Calculated properties

With HSE06, we obtain for Cs₂LiTbCl₆ (Fm3̄m) (remark: 4f levels left out) a theoretical lowest direct bandgap of 6.39 eV. With r2SCAN, we obtain for Ni₃RhGa₄ (011̄2) (R3) (spin polarisation off) a surface energy σ of 1.6 J/m². With HSE06, we obtain for Bi4Ta2O11 (P-1) a static dielectric constant κ of 63. With HSE06, we obtain for K₂Mg(CO₃)₂ (R3̄m) a theoretical VBM–CBM gap of 6.1 eV. Calculations on Ca₂ZrN₂ (P3̄m1) with PBEsol with the coupling to phonons yield an electronic heat capacity coefficient γel of 5.02 mJ/(mol K²). With r²SCAN+U+rVV10, we obtain for Cu₃MgV₄O₁₄ (P1) (remark: the magnetic order is undecided) a largest site-resolved magnetic moment of 0.73 μ_B, a Js of 0.04 T and an E(lowest non-FM order) − E(FM) of -5 meV per magnetic atom. Calculations on Zr₆N₅ (C2/m) with r2SCAN yield a theoretical VBM–CBM gap of 0.0 eV. Calculations on BaLu₂O₄ (Cmcm) with HSE06 yield a maximum directional lattice thermal conductivity κ_lat at T = 300 K with the HSE06 hybrid functional of 9.27 W m-1 K-1. With Boltzmann equation in the hybrid HSE06, we obtain for Li2SiO3 (Cmc21) a ratio of coherences' conductivity κC to total lattice thermal conductivity at 300 K (Boltzmann equation, HSE06) of 4.21 %, a lattice thermal conductivity anisotropy ratio κ_max/κ_min at 300 K (BTE, HSE06) of 1.46, a lowest principal lattice thermal conductivity (LTC) at 300 K from an HSE06 phonon BTE calculation of 9.68 W m-1 K-1, a phonon ⟨Γ/ω⟩ at 300 K (HSE06, BTE) of 1.54 %, an average κL at 300 K (HSE06, BTE) of 11.58 W m-1 K-1 and a directionally averaged HSE06 κL at 300 K with 20 nm grains of 4.88 W m-1 K-1. With r²SCAN+U+V, we obtain for CdCo₂O₄ (Fd3̄m) (element: Co) an average linear-response Hubbard U (r2SCAN) of 7.71 eV and a metal–ligand ⟨V⟩ (LR, r2SCAN) of 1.11 eV. Calculations on Cu2ZnGeTe4 (I-42m) (no spin) with r²SCAN+rVV10 yield a D_calc of 6.01 g/cm^3, a cohesive energy (E_coh) of 3.21 eV per atom and an electronic DOS g(EF) of 0.036 per eV per atom. When Cu2ZnGeTe4 (stannite, I-42m) is measured, the density is 6.067 g/cm³ (300 K, X-ray). With HSE06+D3, we obtain for LiTlTe (P4/nmm) a theoretical VBM–CBM gap of 1.2 eV.